First-principles data

Task: estimate the SevenNet-0 (machine-learned potential) result for MgHgO2 (space group C2/c).
Answer: bulk elastic modulus 82 GPa

Task: estimate the GGA-PBEsol result for HfN$_4$Se$_2$Zr$_3$ (space group Cm).
Answer: bulk elastic modulus 162 GPa

Task: estimate the DFT-LDA result for V3Te (space group Pm-3n).
Answer: bulk elastic modulus 207 GPa

Q: What does PET-MAD-S 1.6 (machine-learned potential) give for Ag$_3$AuCa$_4$P$_4$ (space group Imm2)?
A: The bulk elastic modulus is 65 GPa.

Q: What does GGA-PBEsol give for Al$_2$PdSrZn (space group I4mm)?
A: The bulk elastic modulus is 71 GPa.

Q: What does PET-OMat-S (machine-learned potential) give for AsC$_2$Hf$_4$Si (space group P-6m2)?
A: The bulk elastic modulus is 167 GPa.

Task: estimate the PET-OMat-S (machine-learned potential) result for La$_2$PdRu (space group P4/mmm).
Answer: bulk elastic modulus 78 GPa

Task: estimate the GGA-PBEsol result for Cu$_2$Se$_2$SiTe$_2$Zn (space group Fmm2).
Answer: bulk elastic modulus 65 GPa